When a (11-26)-oriented surface of bismuth magnesium tantalum oxide BiMg2TaO6 (space group R3) is calculated with r²SCAN, the specific surface energy is 1.10 J/m^2.

When a (11-1)-oriented surface of lithium molybdenum oxide Li4MoO5 (space group P-1) is calculated with r²SCAN, the specific surface energy is 0.64 J/m^2.

When a (103)-oriented surface of Sr2HfGeO6 (space group I4/m) is calculated with r²SCAN, the specific surface energy is 1.34 J/m^2.

When the (0001) surface of Ni5ZnGe3 (space group P63/mcm) (no spin) is calculated with r²SCAN (remark: perhaps lowered by a distortion), the specific surface energy is 1.12 J/m^2.

We ran r²SCAN on a (010)-oriented surface of lanthanum silicide LaSi (space group Cmcm) and found that its specific surface energy is 0.71 J/m^2.

When the (100) surface of MnCo7 (space group Fm-3m) is calculated with r²SCAN, the specific surface energy is 2.36 J/m^2.

When a (101)-oriented surface of SrCa2Cu2ZnSi3 (space group Cmcm) is calculated with LDA, the specific surface energy is 1.12 J/m^2.

We ran r²SCAN on the (100) surface of Ca7Mg16BeF48 (space group Cm) and found that its specific surface energy is 0.67 J/m^2.

When a (10-13)-oriented surface of dhcp La is calculated with r²SCAN (remark: perhaps lowered by a distortion), the specific surface energy is 0.79 J/m^2.

When a (02-21)-oriented surface of SrLaGaTiO6 (space group R3) is calculated with r²SCAN, the specific surface energy is 1.22 J/m^2.

We ran r²SCAN on a (0001)-oriented surface of scandium aluminum oxide ScAl7O12 (space group R-3) and found that its specific surface energy is 1.72 J/m^2.

We ran r²SCAN on a (101)-oriented surface of MnP-type RhSb and found that its specific surface energy is 0.97 J/m^2.